Computed values

crystal & symmetry & system & theory & remark & result \\
\hline
amorphous GaZnO_x (Ga/Zn = 5/1) & - & O atom (bonded to 3 Ga; 3.92 Å from the defect) at interstitial H (charge -1; as a hydroxyl; nearest metals Ga at 2.4 Å, Ga at 2.6 Å, Zn at 2.6 Å, Ga at 2.7 Å and Zn at 2.9 Å) & LAK on r2SCAN geometries & such values missed their lab check; a learned potential made the glass; metals trap two of the electrons; includes a lasting rearrangement of the glass; the sign means little, as η is near 1 & quadrupole coupling C_Q of ¹⁷O -4.86 MHz \\
H in place of one W atom 1.5 Å below the W(100) surface & - & H sits at the side of the vacancy, whose formation is included & rev-vdW-DF2 & this method missed its lab check on pure metals; metastable, as a structure with a displaced host atom lies over 1 eV lower & substitution energy (H taken from gaseous ½ H2, W returned to solid W) 2.05 eV; segregation energy (from the like site 4.6 Å deep, negative if this site is favored) -1.35 eV \\
clean RuAl(110) slab & - & N atom (in C11H22HfN3; bonded to 2 C and Hf; one of 2 alike) of reacted HfCp(NMe2)3 (split into C11H22HfN3 (on Al and Ru) and H (on Ru)), surface coverage 1.00 nm⁻² & RPBE ΔSCF on r2SCAN+rVV10 geometries & not checked against measurements; other products may be lower; the hole is probably overscreened in this small cell & core-level N 1s binding-energy shift (relative to N bonded to 2 C and Hf in gaseous HfCp(NMe2)3, a mean over 3 such atoms, after adding the adsorbate-free surface's work function) -0.39 eV \\
SiHCl₃(ads) → SiHCl₂(ads) + Cl(ads) on NiSi₂(111) (Si termination, Si precoverage 15.6 nm⁻²) & - & in-plane cell area 1.15 nm² & harmonic transition-state theory on r2SCAN+rVV10//rev-vdW-DF2 & the same calculation in rev-vdW-DF2 missed its lab check on clean surfaces' barriers; the saddle is mainly another motion than the bond's breaking & log10 of the forward rate constant in s⁻¹ (200 °C) 7.1; log10 of the forward rate constant in s⁻¹ (300 °C) 8.0; log10 of the forward rate constant in s⁻¹ (400 °C) 8.7; log10 of the reaction probability per collision from the gas (300 °C) -5.1 \\
2nd TS of In-N scission in InN wet etching (etchant H₃PO₄, water solvent, cluster model InF₂(H₂O)-NHIn(OH)₂(H₂O)) & - & 3 further explicit waters, etchant at 1 mol/L, a path on which the metal first binds the new group; at this point: In-N breaks and H transfer & B3LYP-D4/C-PCM & - & In-N distance (bond to the leaving group) 3.024 Å; magnitude of the imaginary frequency 157 cm-1 \\
β-Si₃N₄ & - & defect pair of a C atom occupying a Si lattice site and a Hf atom occupying a Si lattice site, charge -3, spin 1/2, about C1 symmetry, nucleus: Si with 4 N at 1.77 to 1.91 Å and 1 C at 1.93 Å, 1.93 Å from the atom with the most spin & DD-PBE0 on HSE06 geometries & - & net spin on the atom (in its Voronoi cell) 0.012 electrons \\
tetragonal (P42/nmc) ZrO₂ co-doped with 6.25 at.% Ca and 12.5 at.% Nb (cation basis) & - & 0 GPa, Zr₂₆Nb₄Ca₂O₆₄ quasirandom supercell, single configuration & DFT-r2SCAN & the same calculation in r2SCAN+rVV10 missed its lab check; the tetragonal cell has distorted in this method & energy relative to the polar Pca21 phase 12.8 meV per formula unit \\
Si & - & defect pair of a substitutional Al dopant and a C interstitial, spin state with total moment 0 μB for defect charge +1 and 1 μB for defect charge 0, metastable form of the defect at charge 0 & DFT-HSE06 & it has rearranged away from the named sites; the same atoms are lower as another defect; from an extrapolated curve; such barriers missed their lab check, and real ones can be far lower & classical capture barrier from the configuration-coordinate curves (electron capture at charge +1) 1.19 eV \\
Pd substituting for Ta in amorphous Ta₄N & - & unweighted average over sites & DFT-r2SCAN & not checked against measurements; a learned potential made the glass; sites were chosen for an easy hop of the host's atom & binding energy to a neighbouring Ta vacancy (positive if they attract) 0.02 eV; barrier to hop into a neighbouring Ta vacancy 0.94 eV; activation energy of the vacancy hop relative to Ta's own (barrier difference less binding) 0.01 eV \\
cubic InAs & F4̄3m, no. 216 & under (001)[110] shear, all other stress components relaxed & RPBE & - & true shear stress (at 1.4% shear strain) 0.45 GPa; true shear stress (at 3.5% shear strain) 1.12 GPa; true shear stress (at 7% shear strain) 2.20 GPa; true shear stress (at 10.5% shear strain) 3.22 GPa; true shear stress (at 14% shear strain) 4.13 GPa; true shear stress (at 17.5% shear strain) 4.89 GPa \\
cubic ZrC & Fm3̄m, no. 225 & dissolved K, Δμi ≤ 0 and vacancy E_f ≥ 0 as the only bounds on the rich limits, no limits from other compounds & optB86b-vdW on r2SCAN geometries & the same calculation in r2SCAN missed its lab check; this route is in doubt & equilibrium activation energy of diffusion by Zr vacancies, from its most stable site (Zr-rich) 8.04 eV; equilibrium activation energy of diffusion by Zr vacancies, from its most stable site (C-rich) 6.85 eV \\
C-type Sc₂O₃ & - & interstitial Mn (Mnᵢ) diffusion, path: the lowest for long-range travel, charge +3 & DFT-HSE06 & not checked against measurements & migration barrier 0.93 eV \\